DFT results

Within transition-state theory on r2SCAN+rVV10, GaCl3 adsorbed on a full inhibitor layer of (dimethylamino)trimethylsilane (bound by SiMe3(NMe2) + H* → SiC3H9* + C2H7N; 2.5 per nm²) on amorphous HfO2 with 6.7 OH per nm² (1.19 nm² cell, gas at 10 Pa) (remark: not checked against measurements; one patch of a glass that a learned potential made; with estimated vibrations) is found to have a log10 of the equilibrium site occupancy (fraction of sites) by the intact molecule at 250 °C, neglecting reactions of 0.0.